Computed values

- first transition state in the aqueous cleavage of the Si-Sb bond of SiH2(OH)-SbH2 (a cluster model of antimony-doped silicon) by OH⁻ with N(CH3)4⁺, 3 further explicit waters, etchant at 1 mol/L, its parts already together, direct path with no adduct; at this point: Si-O forms, Si-Sb breaks and 2 H transfers: ωB97M-V/SMD//B3LYP-D4 Si-Sb Wiberg bond order (bond to the leaving group) 0.81, IAO net charge q(Si) of the central atom 0.98 e, IAO charge on the leaving Sb -0.05 e, Si-O Wiberg bond order (forming bond) 0.28